Within r²SCAN, a (11-28)-oriented surface of hexagonal Sr2ZnGeSi2 [P6_3/mmc, No. 194] is found to have a workfunction of 3.35 eV.
A (110)-oriented surface of cubic MgTaOs2 [Fm-3m, No. 225] was studied in r²SCAN, where its workfunction equals 4.67 eV.
Within r²SCAN, a (10-1)-oriented surface of monoclinic MnGa6 [P2_1/m, No. 11] is found to have a workfunction of 4.21 eV.
A (11-22)-oriented surface of hexagonal NbAg2 [P6/mmm, No. 191] was studied in r²SCAN, where its workfunction equals 4.28 eV.
A (111)-oriented surface of cubic PdGa2 [Fm-3m, No. 225] was studied in r²SCAN, where its workfunction equals 4.30 eV.
Within r²SCAN, the (110) surface of Fe13Ge2 [P-1] is found to have a workfunction of 4.08 eV.
Within r²SCAN, a (101)-oriented surface of tetragonal LaPd2Al2 [P4/nmm, No. 129] is found to have a workfunction of 3.11 eV.
Within r²SCAN, a (301)-oriented surface of tetragonal Zr4TaAl3 [I4/mcm, No. 140] is found to have a workfunction of 3.79 eV.